1. cobalt aluminum oxide (CoAlO3) (No. 148), keeping the TiAlO3 lattice: DFT-HSE06 calculated direct gap Eg,dir 4.128 eV
2. KBrF2 (No. 194): r2SCAN+D3(BJ) mean atomic volume 23.4 Å^3/atom
3. Hf-Pt-Au compound Hf3Pt2Au (No. 123): DFT-PBEsol calculated band gap Eg 0.00 eV
4. B3N2As (No. 119), uniaxial strain ∥ [110]: +0.75%: DFT-HSE06 calculated band gap Eg 1.78 eV
5. SrIrNiZn (R3m): DFT-r2SCAN enthalpy of formation -0.26 eV atom⁻¹
6. Ca4N2ClI (No. 166), biaxially strained by -1.2% in the (11-20) plane: SevenNet-l3i5 (machine-learned potential) lowest zone-center optical phonon frequency (negative if imaginary) 56.99 1/cm
7. BeTe (P42/mnm): r2SCAN+D3(BJ) static relative permittivity 7.8
8. InHBr (No. 71): GAM (remark: without LO-TO splitting) top zone-centre optical mode 4391 1/cm
9. Pt-Sn compound Pt7Sn (No. 225): HSE12s (remark: without LO-TO splitting) top zone-centre optical mode 191 1/cm
10. Na2Ge2O5 (No. 12): DFT-r2SCAN enthalpy of formation -1.76 eV atom⁻¹
11. cesium gold cadmium telluride (CsAuCdTe2) (No. 67): r2SCAN+rVV10 mean atomic volume 35.7 Å^3/atom
12. L12 Ni3Fe (Pm-3m): HISS mean density of states in a window of roughly ±0.2 eV centred on EF 0.144 states/eV per atom, spin polarization near EF 74.77 %, maximum atom-resolved spin moment 3.638 μB [experiment: ordered moment = 2.97 μB (Cu3Au type (L1_2), for Fe, 298 K, neutron diffraction and magnetization)]